Computed values

GeHgMgP4Pb (I-4, No. 82)
functional: rSCAN
formation energy referenced to the I-4 phases of Hg2GePbP4 and Mg2GePbP4: 1.056 meV per atom